gas-phase dissociative electron attachment e⁻ + TeCl(OEt) → TeCl + OEt⁻ | ωB97M-V//ωB97X-D3(BJ) (remark: not checked against measurements) | thermochemical threshold energy at 0 K 0.59 eV
a-HfO2 with an OH site density of 6.7 sites/nm², reaction O-[C5H13O2Si]* + Hf(MeCp)2Me(OMe) → O-Hf(MeCp)2(OMe)* + [C5H13O2Si]Me* (Hf(MeCp)2Me(OMe) = methoxo(methyl)bis(methylcyclopentadienyl)hafnium) at a full inhibitor layer of trimethoxy(propyl)silane (bound by Si(nPr)(OMe)3 + H* → SiC5H13O2* + CH4O; 2.5 per nm²), less one molecule per cell,, 1.19 nm² of surface per supercell | HSE06-D3(BJ)//r2SCAN+rVV10 (remark: not checked against measurements; a spectator ligand has slipped on or left its metal; one patch of a glass that a learned potential made) | reaction energy (from the separated reactants to the adsorbed products) -0.01 eV
interstitial H near the interface of Al2O3 on GaN(0001), 3.5 Å into the GaN from interface 2, the N face, (000-1), of GaN against Al2O3, bonded to 1 N at charge +1, bonded to 3 Ga at charge -1 | r²SCAN (remark: one site in one model; the H stays a proton, with its electrons on the stack's own atoms; its depth differs with its charge; the same calculation in HSE06 missed its lab check) | effective correlation energy U (charge 0) -2.17 eV
wurtzite AlN (P63mc, no. 186), point defect As_N, charge +3, spin 1/2, about C1 symmetry, nucleus: Al with 4 N at 1.86 to 1.91 Å, 4.96 Å from the atom with the most spin | HSE06 (remark: the isotropic part lacks core polarization) | principal ²⁷Al hyperfine value (smallest in size) 6.23 MHz | principal ²⁷Al hyperfine value (middle in size) 6.30 MHz | principal ²⁷Al hyperfine value (largest in size) 12.3 MHz